Computed values

[r²SCAN+U] CuFe5O8 in F-43m: site moments (Cu) = 0.34 μB